DFT results

According to r2SCAN+rVV10, R-3m CsICl2(01-12) on Pm-3m SrTiO3(110) has a work of separation of 0.425 J/m², a shortest interfacial contact distance of 2.79 angstrom and an interfacial dipole of -0.505 eV.
According to r2SCAN+rVV10, I4/mcm Hf₂Si(101) on Pnma Sb₂Se₃(101) (remark: this method failed a lab check: work of separation) has a work of separation of 2.30 J/m².
At the r2SCAN+rVV10 level, Cmcm TiSi₂(010) on P6₃/mcm Ta₅N₆(10-10), fit 2 shows a work of separation of 3.78 J/m², a shortest interfacial contact distance of 2.10 angstrom and a work function of TiSi₂ minus that of Ta₅N₆ of -0.284 eV.
According to r2SCAN+rVV10, Fm-3m NiO(100) on F-43m GaAs(100) has a work of separation of 1.06 J/m², a shortest interfacial contact distance of 1.95 angstrom and an interfacial dipole of -0.788 eV.
According to r2SCAN+rVV10, I4₁/amd Sn(100) on Fm-3m TaN(100), fit 2 has a work of separation of 1.45 J/m², a shortest interfacial contact distance of 2.95 angstrom and a work function of Sn minus that of TaN of 1.03 eV.
At the r2SCAN+rVV10 level, Fm-3m KH(100) on Pbca ZnSb(100) shows a work of separation of 0.199 J/m², a shortest interfacial contact distance of 3.27 angstrom and an interfacial dipole of -0.940 eV.
According to r2SCAN+rVV10, Fm-3m Au(111) on Cmcm SrSn(001), fit 4 has a work of separation of 1.76 J/m², a shortest interfacial contact distance of 2.70 angstrom and a work function of Au minus that of SrSn of 1.69 eV.
According to r2SCAN+rVV10, P2₁/m HfSe₃(001) on C2/c YNbO₄(010) has a work of separation of 0.348 J/m², a shortest interfacial contact distance of 3.15 angstrom and an interfacial dipole of -0.281 eV.
At the r2SCAN+rVV10 level, I4₁/amd Mo₂N(101) on P-42₁c Pd₄S(100) shows a work of separation of 4.97 J/m², a shortest interfacial contact distance of 2.52 angstrom and a work function of Mo₂N minus that of Pd₄S of -1.31 eV.
According to r2SCAN+rVV10, Fd-3m Fe3O4(110) on Pm-3m NiAl(110) has a work of separation of 2.69 J/m², a shortest interfacial contact distance of 1.81 angstrom and a work function of Fe₃O₄ minus that of NiAl of 0.294 eV.
According to r2SCAN+rVV10, P-3m1 BaMg₂Bi₂(10-11) on I-42d CuGaS₂(101) has a work of separation of 0.689 J/m², a shortest interfacial contact distance of 2.53 angstrom and an interfacial dipole of -0.848 eV.
According to r2SCAN+rVV10, Fm-3m CaTe(100) on Pnma BaSi₂O₅(100) has a work of separation of 0.433 J/m², a shortest interfacial contact distance of 2.40 angstrom and an interfacial dipole of 2.53 eV.